Computed values

A15 Mo3Si (space group #223), Al_Mo, on 1 of 24 sublattice sites / GGA-PBEsol / near-Fermi-level density of states (DOS, window half-width ≈ 0.4 eV): 0.488 states/eV per atom
Pd5Ag3 (space group #69), (110) facet, 11.4 Å thin film / optB88-vdW / workfunction: 5.25 eV
MoRuGe (space group #187), (11-20) facet, 8.4 Å thin film / HSEsol+SOC (remark: doubtful: it includes the strain energy of another functional's geometry) / surface energy γ: 2.71 J m⁻²
TiRh4Zn2Ga (space group #123), neutral v_Zn (site 2 of 2), 32-atom simulation cell, with respect to the elemental phases / r2SCAN+SOC / formation energy: 2.70 eV
Ag2Ga2STe3 (space group #5), As_Te (site 1 of 2), on 1 of 12 sublattice sites / r²SCAN / ΔE_sub: 0.98 eV
MgAgCl3 (space group #11) / BEEF-vdW / electron effective mass: 0.40 mₑ
Pb4SnSe2Te3 (space group #44) / SOGGA (remark: doubtful: it includes the strain energy of another functional's geometry) / formation energy: -0.37 eV per atom
SrMn2F6 (space group #162), (10-11) facet, 10.5 Å thin film / HSE06 / electron affinity: 2.02 eV